Simulation summary

Crystal, System, Theory, Remark, Result
"Al0.75Sc0.25N (wurtzite), Zn content 8.33% and Si content 8.33% of cation sites", "fully relaxed, one Al28Sc12Si4Zn4N48 SQS, lowest unconstrained polarization switching pathway found for 48 f.u.", r2SCAN+rVV10, not checked against measurements, "energy barrier to polarisation reversal, ΔEb 69.1 meV per formula unit"
"SiOCN (amorphous, 11 at% H, model formula Si40O40N18C10H14)", "one He atom, min.-energy site, 1 cell, d(center–nearest atom) = 2.69 Å in pristine glass, min. contact d(He···H) = 2.69 Å", rev-vdW-DF2 on r2SCAN+rVV10 geometries, not checked against measurements; the glass is a bond-switching model, E(host + dissolved gas) − E(host) − E(free gas) -0.05 eV
wurtzite GaN, "boron on the gallium site paired with the gallium vacancy (B_Ga–V_Ga), charge -2, spin 1/2, about C1 symmetry, nucleus: Ga with 4 N at 1.93 to 1.99 Å, 1.99 Å from the atom with the most spin", DD-PBE0 on HSE06 geometries, the isotropic part lacks core polarization, ⁶⁹Ga isotropic hyperfine coupling -95.6 MHz; ⁶⁹Ga anisotropic hyperfine parameter b (A∥ = a + 2b) -1.56 MHz
interstitial O near the interface of amorphous HfO2 on amorphous InGaZn4O7, "0.5 Å into the amorphous InGaZn4O7 from interface 1, bonded to 1 Ga + 1 Hf + 1 O at charge 0, bonded to 1 Ga + 1 Hf + 2 Zn at charge -2", DFT-HSE06, one site in one model; a metastable level; the glass itself may hold the carrier; this method missed its lab check; includes rebonding, "unrelaxed trap level (-1 → -2, initial-state geometry) above the valence band top of amorphous InGaZn4O7 3.30 eV; relaxation energy after the vertical transition from charge -1 to -2 1.59 eV; unrelaxed trap level (-2 → -1, initial-state geometry) above the valence band top of amorphous InGaZn4O7 0.47 eV; relaxation energy after the vertical transition from charge -2 to -1 1.24 eV; 1D configuration coordinate offset ΔQ, charge states -1/-2 7.4 amu^½ Å"
reactant complex of the gas-phase reaction Si(CH3)3(N(CH3)2) + cyclo[OSiH2OSiH2] → Si(CH3)3(OSiH2OSiH2N(CH3)2), singlet; second reactant: a molecular model of a siloxane ring of two Si; surface modeled: silica, ωB97X-D3(BJ), -, Si–N distance (bond formed in the reaction) 2.12 Å; MBO of the Si–N bond that forms in the reaction 0.48
gas-phase reaction HfCp2Cl2 + cyclo[OSiH2OSiH2OSiH2] → Hf(OSiH2OSiH2OSiH2Cl)Cp2Cl, second reactant: a molecular model of a siloxane ring of three Si; surface modeled: silica, ωB97X-D3(BJ), -, reacting Hf-Cl bond length in reactant 1 2.41 Å; Mayer bond order in reactant 1 of the Hf–Cl bond involved in the reaction 1.03; Hirshfeld charge of Hf in the first reactant 0.51 e; Si–O interatomic distance for the bond undergoing reaction in the second reactant 1.64 Å; BO_Mayer(Si–O) of the reacting bond in reactant 2 1.11; q_Hirshfeld(Si) at the reaction site in reactant 2 0.51 e
a-InGaO (In:Ga = 1:1), "O atom (bonded to 3 In; 3.91 Å from the defect) at interstitial H (charge +1; as a hydroxyl; nearest metals Ga at 2.3 Å, Ga at 2.3 Å, Ga at 2.5 Å, Ga at 2.9 Å and In at 3.2 Å)", HSE06 on r2SCAN geometries, such values missed their lab check; a learned potential made the glass, C_Q (e²qQ/h) of ¹⁷O 5.57 MHz
"Si0.5Ge0.5(100)-(2×1) with one H per dimer atom, after taking up 3.3 HF per nm²", "reaction HF(g) → HF(surface, split or whole), in-plane supercell area: 1.23 nm2", RPBE//r2SCAN+rVV10, "r2SCAN+rVV10 missed its lab check on metals; a rebuilt layer, which a real surface needn't reach; one random arrangement of the alloy", mean ΔE_rxn from zero up to this coverage -0.83 eV; mean energy of reaction for raising the coverage from 2.4 per nm² to this value -0.32 eV